Simulation summary

Calculations on cubic CaSrCs2H6 in Fm-3m with HSE yield a ΔEf of -0.4 eV atom⁻¹.
Calculations on Mg2Hg2ZnSe5 in R3m with HLE17 yield a me* of 0.12 m_e.
With LDA, we obtain for hexagonal YInO2 in P6_3/mmc a density of states N(E) averaged over approximately EF ± 0.2 eV of 0.206 states/eV per atom, a Hill-averaged shear modulus GH of 39.46 GPa, an isotropic Young's modulus in the Voigt–Reuss–Hill (VRH) scheme of 106.7 GPa, a second-order elastic constant C11 of 165.3 GPa, a second-order elastic constant C12 of 75.37 GPa and a second-order elastic constant C13 of 89.25 GPa.
With HSE, we obtain for tetragonal Nb2As in I4/mmm a volume of 17 Å³/atom.